DFT results

Calculations on Sn3MoO6 (P2_1/c, monoclinic) with r2SCAN+rVV10 yield a V/N of 15 Å^3/atom. With r2SCAN+rVV10, we obtain for VSe5 (C2221) a V/N of 25 Å^3/atom.